Compound; Space group; Functional; Result
Ca6N3H2I; P-3m1; r2SCAN + spin-orbit coupling; "valence spin splitting 0.00 meV; valence spin splitting coefficient α 0.00 eV Å; conduction spin splitting 0.00 meV; conduction spin splitting coefficient α 0.00 eV Å"
RbNa2GaO3; Cmcm; r2SCAN + spin-orbit coupling; "valence spin splitting 0.00 meV; valence spin splitting coefficient α 0.00 eV Å; conduction spin splitting 0.00 meV; conduction spin splitting coefficient α 0.00 eV Å"
Y2W2O9; Pbcn; r2SCAN + spin-orbit coupling; "valence spin splitting 0.00 meV; valence spin splitting coefficient α 0.00 eV Å; conduction spin splitting 0.00 meV; conduction spin splitting coefficient α 0.00 eV Å"
BiPtScO6; P42nm; r2SCAN + spin-orbit coupling; "valence spin splitting 15 meV; conduction spin splitting 10 meV; conduction spin splitting coefficient α 0.24 eV Å"
CsKCdBr4; P21/m; r2SCAN + spin-orbit coupling; "valence spin splitting 0.00 meV; valence spin splitting coefficient α 0.00 eV Å; conduction spin splitting 0.00 meV; conduction spin splitting coefficient α 0.00 eV Å"
BaSrTi2N4; P4mm; r2SCAN + spin-orbit coupling; "valence spin splitting 0.00 meV; conduction spin splitting 0.00 meV"
SbPoCl; P3m1; r2SCAN + spin-orbit coupling; "valence spin splitting 10 meV; valence spin splitting coefficient α 0.86 eV Å; conduction spin splitting 40 meV; conduction spin splitting coefficient α 2.1 eV Å"
C6H10O2S; Pnma; r2SCAN + spin-orbit coupling; "valence spin splitting 0.00 meV; valence spin splitting coefficient α 0.00 eV Å; conduction spin splitting 0.00 meV; conduction spin splitting coefficient α 0.00 eV Å"
HfTiS6; Pm; r2SCAN + spin-orbit coupling; "valence spin splitting 0.00 meV; conduction spin splitting 0.00 meV"
ZrHSeBr; R3m; r2SCAN + spin-orbit coupling; "valence spin splitting 190 meV; conduction spin splitting 28 meV"
Tl2Cu2S3; Pnma; r2SCAN + spin-orbit coupling; "valence spin splitting 0.00 meV; valence spin splitting coefficient α 0.00 eV Å; conduction spin splitting 0.00 meV; conduction spin splitting coefficient α 0.00 eV Å"
SrLaON; R3m; r2SCAN + spin-orbit coupling; "valence spin splitting 24 meV; valence spin splitting coefficient α 0.20 eV Å; conduction spin splitting 0.00 meV"